Relaxed structures from a DFT study of Ge at the coincidence interface of Cu(111) with O-terminated α-quartz SiO2(0001)

They can include metastable forms and reference structures, such as a clean host or a free molecule. Learned potentials proposed many of the starting structures, and made any amorphous part.

A periodic cell (Cu86GeO36Si15), relaxed in r2SCAN with the first 21 atoms held:
138
Lattice="7.585 4.3792 0 -7.585 4.3792 0 0.9284 1.6236 25.1475" pbc="T T T"
Si -5.202 5.273 21.644
Si -0.145 5.273 21.644
Si 4.911 5.273 21.644
O -0.626 3.957 22.442
O 4.431 3.957 22.442
O 1.903 8.336 22.442
O -5.014 6.44 22.781
O 0.042 6.44 22.781
O 5.099 6.44 22.781
Cu -2.304 3.803 23.806
Cu 2.752 3.803 23.806
Cu 0.224 8.182 23.806
Cu 0.218 3.717 24.172
Cu -6.228 5.935 24.248
Cu -3.625 5.899 24.156
Cu -1.172 5.935 24.248
Cu 1.432 5.899 24.156
Cu 3.885 5.936 24.248
Cu 6.489 5.899 24.156
Cu -2.31 8.096 24.172
Cu 2.747 8.097 24.172
Cu -2.05 1.406 1.006
Cu 0.507 1.424 1.019
Cu -3.323 3.566 0.988
Cu 1.735 3.566 0.988
Cu -4.578 5.784 1.007
Cu -2.023 5.803 1.022
Cu 0.478 5.784 1.006
Cu 3.034 5.803 1.022
Cu -0.794 7.946 0.989
Cu -5.831 3.578 1.072
Cu -0.774 3.577 1.073
Cu 4.283 3.577 1.074
Cu -2.059 2.866 3.084
Cu 0.49 2.865 3.107
Cu 2.998 2.864 3.087
Cu -5.838 5.059 3.082
Cu -3.313 5.052 3.075
Cu -0.781 5.059 3.081
Cu 1.745 5.051 3.071
Cu 4.276 5.061 3.081
Cu 6.803 5.053 3.072
Cu -2.038 7.245 3.108
Cu 0.472 7.245 3.086
Cu 3.017 7.247 3.107
Cu -0.798 2.142 5.14
Cu -2.054 4.333 5.141
Cu 3.003 4.332 5.139
Cu -3.32 6.52 5.145
Cu 1.734 6.514 5.141
Cu 0.473 8.711 5.143
Cu 1.743 2.138 5.166
Cu -4.584 4.337 5.161
Cu 0.475 4.335 5.152
Cu 5.532 4.338 5.154
Cu -0.784 6.518 5.16
Cu 4.27 6.519 5.159
Cu 0.455 1.417 7.189
Cu -3.3 3.602 7.22
Cu -0.795 3.604 7.201
Cu 1.747 3.62 7.219
Cu 4.263 3.605 7.204
Cu -4.567 5.802 7.237
Cu -2.055 5.789 7.205
Cu 0.476 5.789 7.239
Cu 3.003 5.789 7.202
Cu 5.531 5.798 7.238
Cu -0.796 7.979 7.221
Cu 1.73 7.964 7.192
Cu 0.452 2.884 9.246
Cu 2.996 7.235 9.248
Cu -2.035 2.884 9.333
Cu 3.035 2.903 9.335
Ge -5.884 5.042 9.278
Cu -0.816 5.049 9.266
Cu -3.28 5.083 9.335
Cu 1.754 5.081 9.328
Cu 4.239 5.056 9.265
Cu 6.789 5.082 9.327
Cu -2.07 7.248 9.25
Cu 0.482 7.242 9.331
Cu 1.71 2.121 11.243
Cu -4.621 4.338 11.247
Cu 0.422 4.343 11.23
Cu 5.475 4.341 11.23
Cu -0.827 6.482 11.232
Cu 4.237 6.486 11.232
Cu 2.963 4.315 11.447
Cu -0.822 2.152 11.485
Cu -2.096 4.313 11.451
Cu -3.331 6.534 11.492
Cu 1.714 6.515 11.486
Cu 0.42 8.683 11.477
Cu 1.064 3.24 13.324
Cu -1.484 7.617 13.324
Cu 3.593 7.622 13.328
O -2.423 4.145 13.448
O 2.625 4.156 13.439
O 0.088 8.519 13.447
O -0.488 2.306 13.506
O -3.037 6.686 13.52
O 2.033 6.698 13.511
Si -2.64 5.409 14.432
Si 2.416 5.418 14.425
Si 7.474 5.41 14.428
O -6.308 5.762 15.196
O -1.256 5.775 15.203
O 3.801 5.776 15.199
O -3.787 5.039 15.516
O 1.264 5.051 15.506
O 6.323 5.056 15.511
Si -5.185 5.316 16.275
Si -0.131 5.321 16.274
Si 4.924 5.323 16.274
O -0.588 3.941 16.968
O 4.467 3.944 16.968
O 1.94 8.32 16.975
O -5.013 6.51 17.341
O 0.045 6.506 17.348
O 5.098 6.51 17.346
Si -1.549 3.233 18.066
Si 3.507 3.234 18.064
Si 0.978 7.611 18.07
O 2.551 4.35 18.726
O -2.503 4.351 18.727
O 0.021 8.727 18.728
O -0.614 2.509 19.16
O -3.144 6.888 19.159
O 1.912 6.889 19.166
Si -2.665 5.508 19.853
Si 2.391 5.505 19.854
Si 7.448 5.507 19.853
O -6.289 5.758 20.544
O -1.232 5.76 20.545
O 3.824 5.758 20.544
O -3.771 5.027 20.919
O 1.285 5.024 20.92
O 6.342 5.027 20.92

A slab (Cu86GeO36Si15), relaxed in r2SCAN with the first 21 atoms held:
138
Lattice="7.585 4.3792 0 -7.585 4.3792 0 0 0 38.24" pbc="T T F"
Si -5.202 5.273 15.037
Si -0.145 5.273 15.037
Si 4.911 5.273 15.037
O -5.682 3.957 15.834
O -0.626 3.957 15.834
O 4.431 3.957 15.834
O -2.486 2.061 16.173
O 2.571 2.061 16.173
O 0.042 6.44 16.173
Cu -2.304 3.803 17.198
Cu 2.752 3.803 17.198
Cu 0.224 8.182 17.198
Cu -1.096 1.52 17.548
Cu -3.625 5.899 17.548
Cu 1.432 5.899 17.548
Cu 1.357 1.556 17.64
Cu -4.838 3.718 17.564
Cu 0.218 3.717 17.564
Cu 5.275 3.717 17.564
Cu -1.172 5.935 17.64
Cu 3.885 5.936 17.64
O -0.529 1.845 6.508
O -3.056 6.226 6.509
O 1.999 6.224 6.508
O -0.758 3.024 7.585
O 4.3 3.024 7.587
O 1.77 7.402 7.585
Si -0.22 1.568 8.072
Si -2.748 5.946 8.073
Si 2.309 5.946 8.072
O 1.273 1.401 8.601
O -1.255 5.779 8.603
O 3.801 5.78 8.602
O -3.753 5.069 8.979
O 1.305 5.069 8.979
O 6.361 5.07 8.979
Si -5.202 5.304 9.667
Si -0.144 5.303 9.668
Si 4.912 5.304 9.668
O -5.661 3.916 10.358
O -0.603 3.914 10.359
O 4.453 3.916 10.359
O -2.517 2.097 10.778
O 2.54 2.097 10.777
O 0.012 6.475 10.778
Si -1.57 3.215 11.457
Si 3.487 3.215 11.456
Si 0.959 7.594 11.457
O -2.508 4.342 12.131
O 2.548 4.341 12.131
O 0.02 8.72 12.132
O -0.625 2.505 12.561
O -3.153 6.885 12.56
O 1.904 6.885 12.56
Si -0.14 1.125 13.244
Si -2.668 5.505 13.244
Si 2.389 5.505 13.244
O 1.289 1.381 13.95
O -1.238 5.76 13.949
O 3.818 5.76 13.949
O -3.767 5.026 14.327
O 1.29 5.026 14.328
O 6.346 5.025 14.328
Cu 0.136 0.807 19.529
Cu -2.391 5.187 19.531
Cu 2.665 5.187 19.528
Cu -3.623 3.044 19.565
Cu -1.12 3.026 19.551
Cu 1.437 3.045 19.563
Cu 3.938 3.026 19.551
Cu -4.9 5.2 19.617
Cu 0.157 5.198 19.617
Cu 5.213 5.199 19.616
Cu -1.091 7.424 19.564
Cu 1.412 7.405 19.552
Cu -2.379 2.298 21.627
Cu 0.15 2.29 21.615
Cu 2.68 2.298 21.632
Cu -6.182 4.482 21.631
Cu -3.633 4.484 21.65
Cu -1.123 4.482 21.633
Cu 1.426 4.482 21.65
Cu 3.932 4.481 21.631
Cu -2.375 6.669 21.616
Cu 0.154 6.677 21.627
Cu 2.68 6.668 21.622
Cu 6.48 4.485 21.653
Cu -1.116 1.574 23.696
Cu 1.414 1.568 23.693
Cu -4.905 3.753 23.687
Cu -2.371 3.752 23.708
Cu 0.154 3.753 23.691
Cu 2.685 3.75 23.717
Cu 5.208 3.752 23.692
Cu -1.104 5.949 23.692
Cu 1.419 5.944 23.701
Cu 3.947 5.941 23.698
Cu -3.634 5.95 23.696
Cu 0.155 8.131 23.71
Cu -4.902 5.222 25.743
Cu 0.142 0.844 25.752
Cu -3.637 3.021 25.755
Cu -1.107 3.028 25.775
Cu 1.414 3.024 25.776
Cu 3.951 3.025 25.782
Cu -2.361 5.224 25.752
Cu 0.157 5.213 25.77
Cu 2.684 5.211 25.772
Cu 5.209 5.213 25.771
Cu -1.113 7.407 25.772
Cu 1.42 7.4 25.761
Cu -2.373 2.292 27.84
Cu 0.152 2.296 27.839
Cu 2.686 2.298 27.844
Cu -6.171 4.501 27.779
Cu -3.625 4.5 27.777
Cu -1.105 4.488 27.833
Cu 1.425 4.491 27.844
Cu 3.951 4.491 27.848
Cu 6.479 4.486 27.835
Cu -2.362 6.673 27.84
Cu 0.162 6.672 27.839
Cu 2.688 6.673 27.824
Cu -4.898 3.803 29.764
Cu -1.089 1.556 29.904
Cu 1.412 1.6 29.895
Cu -2.338 3.749 29.875
Cu 0.157 3.758 29.877
Cu 2.687 3.766 29.906
Cu 5.215 3.757 29.881
Cu -1.123 5.935 29.906
Cu 1.403 5.941 29.937
Cu 3.972 5.939 29.944
Cu -3.626 5.977 29.895
Cu 0.127 8.129 29.878
Cu -6.133 4.421 31.772
Cu -3.656 4.409 31.773
Ge 2.68 6.734 31.869

A slab (Cu86GeO36Si15), relaxed in r2SCAN with the first 21 atoms held:
138
Lattice="7.585 4.3792 0 -7.585 4.3792 0 0 0 38.24" pbc="T T F"
Si -5.202 5.273 15.037
Si -0.145 5.273 15.037
Si 4.911 5.273 15.037
O -5.682 3.957 15.834
O -0.626 3.957 15.834
O 4.431 3.957 15.834
O -2.486 2.061 16.173
O 2.571 2.061 16.173
O 0.042 6.44 16.173
Cu -2.304 3.803 17.198
Cu 2.752 3.803 17.198
Cu 0.224 8.182 17.198
Cu -1.096 1.52 17.548
Cu -3.625 5.899 17.548
Cu 1.432 5.899 17.548
Cu 1.357 1.556 17.64
Cu -4.838 3.718 17.564
Cu 0.218 3.717 17.564
Cu 5.275 3.717 17.564
Cu -1.172 5.935 17.64
Cu 3.885 5.936 17.64
O -0.529 1.849 6.504
O -3.055 6.225 6.502
O 2 6.226 6.503
O -0.759 3.026 7.582
O 4.3 3.025 7.579
O 1.77 7.404 7.58
Si -0.221 1.569 8.067
Si -2.749 5.947 8.066
Si 2.308 5.947 8.067
O 1.271 1.401 8.598
O -1.257 5.78 8.599
O 3.8 5.781 8.599
O -3.754 5.071 8.973
O 1.303 5.07 8.973
O 6.359 5.07 8.973
Si -5.202 5.305 9.663
Si -0.145 5.305 9.664
Si 4.911 5.305 9.663
O -5.66 3.917 10.356
O -0.604 3.917 10.356
O 4.452 3.917 10.356
O -2.516 2.097 10.774
O 2.54 2.098 10.774
O 0.012 6.477 10.773
Si -1.569 3.215 11.454
Si 3.488 3.215 11.454
Si 0.96 7.594 11.454
O -2.507 4.339 12.132
O 2.55 4.339 12.132
O 0.021 8.719 12.131
O -0.624 2.504 12.558
O -3.152 6.883 12.557
O 1.905 6.883 12.557
Si -0.14 1.125 13.243
Si -2.668 5.504 13.243
Si 2.389 5.504 13.243
O -1.239 5.76 13.95
O 1.289 1.38 13.95
O 3.817 5.761 13.95
O -3.767 5.027 14.327
O 1.29 5.027 14.327
O 6.346 5.026 14.327
Cu 0.138 0.811 19.531
Cu 3.939 3.029 19.549
Cu -2.391 5.191 19.532
Cu 2.666 5.191 19.532
Cu 1.41 7.407 19.549
Cu -3.617 3.047 19.561
Cu -1.117 3.031 19.551
Cu 1.436 3.046 19.563
Cu -4.899 5.202 19.614
Cu 0.159 5.201 19.617
Cu 5.213 5.201 19.614
Cu -1.09 7.428 19.56
Cu -2.375 2.303 21.626
Cu 0.152 2.296 21.618
Cu 2.682 2.303 21.627
Cu -6.178 4.488 21.628
Cu -3.633 4.489 21.646
Cu -1.122 4.488 21.63
Cu 1.427 4.488 21.649
Cu 3.935 4.487 21.63
Cu 6.479 4.491 21.648
Cu -2.374 6.677 21.617
Cu 0.152 6.682 21.625
Cu 2.681 6.677 21.615
Cu -1.108 1.578 23.7
Cu 1.424 1.575 23.689
Cu -4.9 3.764 23.69
Cu -2.367 3.762 23.7
Cu 0.156 3.764 23.686
Cu 2.69 3.761 23.707
Cu 5.213 3.763 23.692
Cu -3.631 5.957 23.694
Cu -1.104 5.955 23.697
Cu 1.422 5.957 23.693
Cu 3.95 5.953 23.69
Cu 0.161 8.142 23.7
Cu 0.156 0.852 25.762
Cu -3.636 3.033 25.754
Cu -1.107 3.038 25.764
Cu 1.419 3.034 25.758
Cu 3.952 3.031 25.768
Cu -4.9 5.228 25.754
Cu -2.368 5.223 25.764
Cu 0.158 5.224 25.761
Cu 2.681 5.224 25.764
Cu 5.207 5.226 25.762
Cu -1.106 7.419 25.761
Cu 1.419 7.415 25.758
Cu -2.367 2.314 27.83
Cu 0.165 2.316 27.836
Cu 2.682 2.308 27.829
Cu -6.161 4.509 27.812
Cu -3.623 4.493 27.811
Cu -1.101 4.493 27.838
Cu 1.416 4.498 27.834
Cu 3.942 4.484 27.819
Cu 6.473 4.514 27.815
Cu -2.35 6.686 27.816
Cu 0.162 6.684 27.829
Cu 2.68 6.682 27.813
Cu -4.897 3.773 29.807
Cu 3.991 5.915 29.838
Cu -3.611 6.017 29.832
Cu 0.105 8.141 29.835
Cu -1.087 1.569 29.918
Cu 2.692 3.789 29.923
Cu 5.218 3.77 29.866
Cu -1.121 5.954 29.923
Cu 1.431 1.599 29.954
Cu -2.359 3.759 29.958
Cu 1.41 5.957 29.951
Ge 0.159 3.771 30.065
Cu -6.198 4.305 31.755
Cu -3.797 4.65 31.755
Cu 2.889 6.773 31.753

A slab (Cu86GeO36Si15), relaxed in r2SCAN with the first 21 atoms held:
138
Lattice="7.585 4.3792 0 -7.585 4.3792 0 0 0 38.24" pbc="T T F"
Si -5.202 5.273 15.037
Si -0.145 5.273 15.037
Si 4.911 5.273 15.037
O -5.682 3.957 15.834
O -0.626 3.957 15.834
O 4.431 3.957 15.834
O -2.486 2.061 16.173
O 2.571 2.061 16.173
O 0.042 6.44 16.173
Cu -2.304 3.803 17.198
Cu 2.752 3.803 17.198
Cu 0.224 8.182 17.198
Cu -1.096 1.52 17.548
Cu -3.625 5.899 17.548
Cu 1.432 5.899 17.548
Cu 1.357 1.556 17.64
Cu -4.838 3.718 17.564
Cu 0.218 3.717 17.564
Cu 5.275 3.717 17.564
Cu -1.172 5.935 17.64
Cu 3.885 5.936 17.64
O -0.528 1.843 6.503
O -3.058 6.238 6.509
O 2.001 6.226 6.505
O -0.761 3.023 7.578
O 4.308 3.031 7.595
O 1.766 7.404 7.58
Si -0.221 1.568 8.068
Si -2.747 5.947 8.071
Si 2.308 5.95 8.069
O 1.271 1.403 8.6
O -1.255 5.772 8.599
O 3.801 5.787 8.601
O -3.754 5.07 8.974
O 1.305 5.071 8.976
O 6.36 5.071 8.976
Si -5.202 5.306 9.665
Si -0.144 5.303 9.666
Si 4.911 5.307 9.665
O -5.661 3.917 10.357
O -0.6 3.915 10.36
O 4.451 3.919 10.357
O -2.515 2.098 10.777
O 2.541 2.098 10.776
O 0.011 6.477 10.774
Si -1.568 3.216 11.457
Si 3.487 3.216 11.455
Si 0.959 7.595 11.455
O -2.507 4.342 12.131
O 2.548 4.341 12.132
O 0.02 8.72 12.132
O -0.625 2.505 12.562
O -3.152 6.885 12.559
O 1.903 6.885 12.559
Si -0.14 1.125 13.245
Si -2.668 5.505 13.243
Si 2.389 5.505 13.244
O 3.818 5.761 13.95
O 1.289 1.381 13.95
O -1.239 5.76 13.95
O -3.767 5.027 14.327
O 1.29 5.027 14.328
O 6.346 5.025 14.329
Cu 0.138 0.81 19.531
Cu -2.39 5.189 19.531
Cu 2.666 5.189 19.531
Cu -3.617 3.045 19.562
Cu -1.116 3.026 19.552
Cu 1.436 3.044 19.561
Cu 3.939 3.027 19.552
Cu -4.898 5.201 19.616
Cu 0.16 5.199 19.616
Cu 5.212 5.199 19.614
Cu -1.09 7.426 19.563
Cu 1.411 7.406 19.551
Cu -2.374 2.297 21.628
Cu 0.154 2.291 21.623
Cu 2.681 2.3 21.628
Cu -6.176 4.485 21.629
Cu -3.631 4.486 21.646
Cu -1.12 4.484 21.629
Cu 1.427 4.483 21.65
Cu 3.935 4.485 21.635
Cu 6.48 4.488 21.649
Cu -2.373 6.672 21.616
Cu 0.154 6.679 21.626
Cu 2.683 6.672 21.617
Cu -1.106 1.573 23.706
Cu 1.426 1.569 23.697
Cu -4.896 3.76 23.689
Cu -2.364 3.757 23.699
Cu 0.158 3.757 23.692
Cu 2.69 3.755 23.713
Cu 5.214 3.759 23.692
Cu -1.102 5.95 23.694
Cu 3.953 5.949 23.697
Cu -3.632 5.953 23.692
Cu 1.425 5.951 23.692
Cu 0.162 8.137 23.699
Cu 0.158 0.844 25.765
Cu -3.631 3.029 25.76
Cu -1.107 3.032 25.775
Cu 1.419 3.026 25.768
Cu 3.954 3.026 25.775
Cu -4.896 5.222 25.76
Cu -2.369 5.22 25.751
Cu 0.164 5.218 25.759
Cu 2.689 5.218 25.766
Cu 5.211 5.218 25.769
Cu -1.104 7.413 25.757
Cu 1.424 7.409 25.756
Cu -2.365 2.305 27.842
Cu 0.159 2.309 27.836
Cu 2.693 2.301 27.841
Cu -6.165 4.488 27.816
Cu -3.628 4.492 27.813
Cu -1.101 4.504 27.821
Cu 1.432 4.486 27.824
Cu 3.959 4.485 27.836
Cu 6.482 4.498 27.823
Cu -2.353 6.675 27.821
Cu 0.16 6.68 27.824
Cu 2.685 6.676 27.817
Cu -4.896 3.763 29.815
Cu -1.081 1.562 29.901
Cu 1.417 1.612 29.887
Cu -2.33 3.747 29.901
Cu 0.166 3.76 29.892
Cu 2.692 3.785 29.902
Cu 5.219 3.767 29.891
Cu 1.4 5.925 29.907
Cu 3.984 5.925 29.888
Cu -3.624 5.991 29.895
Cu 0.126 8.132 29.908
Ge -1.119 5.941 30.095
Cu -6.099 4.486 31.764
Cu -3.683 4.47 31.774
Cu 2.714 6.744 31.762

A slab (Cu87GeO36Si15), relaxed in r2SCAN with the first 21 atoms held:
139
Lattice="7.585 4.3792 0 -7.585 4.3792 0 0 0 38.24" pbc="T T F"
Si -5.202 5.273 15.037
Si -0.145 5.273 15.037
Si 4.911 5.273 15.037
O -5.682 3.957 15.834
O -0.626 3.957 15.834
O 4.431 3.957 15.834
O -2.486 2.061 16.173
O 2.571 2.061 16.173
O 0.042 6.44 16.173
Cu -2.304 3.803 17.198
Cu 2.752 3.803 17.198
Cu 0.224 8.182 17.198
Cu -1.096 1.52 17.548
Cu -3.625 5.899 17.548
Cu 1.432 5.899 17.548
Cu 1.357 1.556 17.64
Cu -4.838 3.718 17.564
Cu 0.218 3.717 17.564
Cu 5.275 3.717 17.564
Cu -1.172 5.935 17.64
Cu 3.885 5.936 17.64
O -0.529 1.846 6.509
O -3.056 6.229 6.511
O 1.999 6.224 6.509
O -0.758 3.024 7.587
O 4.301 3.026 7.59
O 1.77 7.402 7.587
Si -0.22 1.568 8.073
Si -2.747 5.947 8.074
Si 2.309 5.946 8.073
O 1.273 1.401 8.602
O -1.255 5.778 8.604
O 3.802 5.781 8.603
O -3.752 5.069 8.979
O 1.306 5.069 8.98
O 6.362 5.07 8.98
Si -5.201 5.304 9.668
Si -0.144 5.303 9.669
Si 4.912 5.305 9.668
O -5.661 3.916 10.359
O -0.602 3.914 10.36
O 4.453 3.916 10.359
O -2.517 2.097 10.779
O 2.541 2.097 10.778
O 0.012 6.475 10.779
Si -1.569 3.215 11.457
Si 3.487 3.216 11.457
Si 0.958 7.594 11.457
O -2.508 4.342 12.131
O 2.548 4.341 12.131
O 0.019 8.72 12.132
O -0.626 2.505 12.562
O -3.153 6.885 12.561
O 1.904 6.885 12.561
Si -0.14 1.125 13.245
Si -2.668 5.505 13.244
Si 2.389 5.505 13.244
O 1.289 1.38 13.95
O -1.238 5.76 13.95
O 3.818 5.76 13.949
O -3.767 5.026 14.327
O 1.29 5.027 14.328
O 6.346 5.025 14.329
Cu 0.139 0.812 19.532
Cu -2.39 5.19 19.531
Cu 2.667 5.19 19.532
Cu -3.617 3.048 19.563
Cu -1.115 3.03 19.551
Cu 1.439 3.047 19.56
Cu 3.942 3.028 19.551
Cu -4.898 5.202 19.616
Cu 0.161 5.202 19.615
Cu 5.214 5.201 19.614
Cu -1.088 7.428 19.561
Cu 1.411 7.408 19.55
Cu -2.372 2.303 21.626
Cu 0.155 2.297 21.622
Cu 2.684 2.303 21.625
Cu -6.177 4.486 21.627
Cu -3.628 4.49 21.649
Cu -1.117 4.489 21.629
Cu 3.937 4.486 21.634
Cu -2.37 6.676 21.616
Cu 0.155 6.681 21.628
Cu 2.683 6.675 21.615
Cu 1.427 4.486 21.652
Cu 6.481 4.491 21.651
Cu -1.108 1.58 23.704
Cu 1.426 1.57 23.687
Cu -4.898 3.763 23.686
Cu -2.361 3.763 23.702
Cu 0.155 3.761 23.697
Cu 2.691 3.755 23.712
Cu 5.213 3.76 23.697
Cu -3.628 5.96 23.694
Cu -1.101 5.953 23.699
Cu 1.423 5.953 23.696
Cu 3.95 5.955 23.688
Cu 0.159 8.14 23.703
Cu -3.626 3.037 25.748
Cu -4.891 5.23 25.748
Cu 0.158 0.851 25.756
Cu -1.104 3.039 25.786
Cu 1.421 3.023 25.76
Cu 3.957 3.032 25.786
Cu -2.36 5.23 25.764
Cu 0.161 5.222 25.77
Cu 2.692 5.221 25.757
Cu 5.206 5.228 25.761
Cu -1.106 7.415 25.768
Cu 1.425 7.414 25.752
Cu -2.368 2.314 27.838
Cu 0.163 2.309 27.843
Cu 2.694 2.302 27.838
Cu -6.155 4.503 27.798
Cu -3.618 4.503 27.799
Cu 1.436 4.481 27.809
Cu 3.956 4.496 27.843
Cu 6.474 4.512 27.808
Cu 0.165 6.688 27.831
Cu 2.697 6.686 27.799
Cu -1.095 4.514 27.856
Cu -2.346 6.683 27.856
Cu -4.876 3.781 29.809
Cu 1.444 5.895 29.845
Cu 0.115 8.197 29.845
Cu -1.095 1.595 29.898
Cu 1.427 1.612 29.897
Cu -2.338 3.76 29.892
Cu 0.171 3.762 29.892
Cu 2.707 3.767 29.9
Cu 5.218 3.779 29.892
Cu 3.983 5.941 29.895
Cu -3.623 5.987 29.888
Cu -1.114 5.951 30
Cu -6.129 4.473 31.805
Cu -3.675 4.48 31.776
Ge 0.261 6.745 31.843
Cu 2.685 6.731 31.804
